AgLuCa$_{2}$Te$_{4}$ (P2/m) by DFT (r2SCAN) -> bulk modulus 47 GPa
InAl$_{3}$Ru$_{2}$Ag (Amm2) by PET-OMAD-S (machine-learned potential) -> bulk modulus 143 GPa
PdTi (P4/nmm), at the lattice parameters of TiAg by DFT (r2SCAN) -> bulk modulus 68 GPa
Co$_{5}$Cu (Cmmm) by DFT-PBEsol -> bulk modulus 226 GPa
CrBaSe$_{3}$ (Pm-3m) by DFT-PBEsol (remark: not the ground state) -> bulk modulus 62 GPa
Pd$_{7}$Ge (Fm-3m) by PET-OMAD-S (machine-learned potential) -> bulk modulus 183 GPa
Cs2TiCl4IBr (I4mm) by MACE-MPA-0 (machine-learned potential) -> bulk modulus 6 GPa
TaPbNO$_{2}$ (P4/mmm) by SevenNet-l3i5 (machine-learned potential) -> bulk modulus 198 GPa